Compound & System & Theory & Remark & Initial-state O 1s binding-energy shift (relative to its element's mean in the defect-free film) [eV] & Initial-state O 1s binding-energy shift (relative to the same atom without the defect) [eV] \\
\hline
amorphous InGaZnO4 (cooled at 3 K/ps) & O atom (bonded to 1 In, 1 Ga and 2 Zn; 3.06 Å from the defect) at interstitial H (charge -1; as H on metal; nearest metals Zn at 1.8 Å, In at 2.0 Å, In at 2.4 Å, Ga at 2.7 Å and Ga at 2.7 Å) & r2SCAN & not checked against measurements; a learned potential made the glass; usually not the lowest form at this charge; without the cell's charged background, about 0.2 eV higher per unit of positive charge; with the core hole its sign may differ & -0.06 & -0.06 \\